InGaZnO4 (amorphous, quench rate = 270 K/ps), O atom (bonded to 1 Ga and 3 Zn; 3.13 Å from the defect) at an O vacancy (charge +2; the missing O was bonded to 2 In and 2 Zn; nearest metals In at 2.2 Å, In at 2.4 Å, Zn at 2.7 Å, Zn at 2.9 Å and Zn at 3.1 Å) by r2SCAN meta-GGA (remark: not checked against measurements; a learned potential made the glass; without the cell's charged background, about 0.2 eV higher per unit of positive charge; with the core hole its sign may differ) => initial-state O 1s core-level binding energy shift relative to the O average in the defect-free film 0.19 eV, O 1s BE shift (initial state only, same atom, defective minus pristine) 0.21 eV